the aqueous cleavage of the Si-Si bond of Si(OH)3-SiH2F (a cluster model of silicon) by HF2⁻, 3 further explicit waters, etchant at 1 mol/L, associative path
functional: ωB97M-V/C-PCM//B3LYP-D4
remark: this method missed its lab check
relative free energy of the product complex (PC) at 25 °C, with the sum of the isolated reactants set to zero: -122.3 kJ/mol